First-principles data

Ba₂MgP₂ (Ibam) / r2SCAN+rVV10 / Vzz(Ba) -7.55 ×10²¹ V/m² / EFG asymmetry parameter η at the Ba site 0.14 / absolute value of the nuclear quadrupole coupling constant of barium 43.1 MHz / Ba NQR frequency ν_NQR (highest line) 21.6 MHz / Vzz(Mg) -0.44 ×10²¹ V/m² / EFG asymmetry parameter η at the Mg site 0.99
CrMo₂W₃ (Cmmm) / DFT-r2SCAN / Vzz(Cr) -0.67 ×10²¹ V/m² / EFG asymmetry parameter η at the Cr site 0.02 / absolute value of the nuclear quadrupole coupling constant of chromium 2.43 MHz / Cr NQR frequency ν_NQR (highest line) 1.21 MHz
MgO₆Ra₂Ru (Fm-3m) / DFT-r2SCAN / Vzz(Ru) -6.02 ×10²¹ V/m² / EFG asymmetry parameter η at the Ru site 0.00 / absolute value of the nuclear quadrupole coupling constant of ruthenium 67.0 MHz / Ru NQR frequency ν_NQR (highest line) 20.1 MHz / Vzz(O) 6.02 ×10²¹ V/m² / EFG asymmetry parameter η at the O site 0.38
AuSn₄Sr (Cmcm) / DFT-r2SCAN / Vzz(Sr) 1.95 ×10²¹ V/m² / EFG asymmetry parameter η at the Sr site 0.14 / absolute value of the nuclear quadrupole coupling constant of strontium 14.4 MHz / Sr NQR frequency ν_NQR (highest line) 2.40 MHz